{"formula": "cubic vanadium metal", "sg": "#229", "experiment": "bulk modulus 155.57 GPa (cubic, 298 K)", "xc": "MACE-MPA-0 (machine-learned potential)", "bulk modulus K [GPa]": 185}
{"formula": "PtAg3", "sg": "Pm-3m", "xc": "r2SCAN meta-GGA", "bulk modulus K [GPa]": 136}
{"formula": "monoclinic GeSi9", "sg": "#8", "xc": "Tersoff (force field)", "bulk modulus K [GPa]": 95}
{"formula": "Sn3N4", "sg": "P31c", "experiment": "Sn3N4 (γ, spinel, Fd-3m): bulk modulus 149 GPa (equation of state)", "xc": "PET-MAD-S 1.6 (machine-learned potential)", "bulk modulus K [GPa]": 119}